Computed values

tetragonal Ba₂Bi (I4/mmm, tetragonal), biaxial ε_∥ = +2%, (001) plane
functional: GGA-PBE
strain normal to the (001) plane: -0.878 %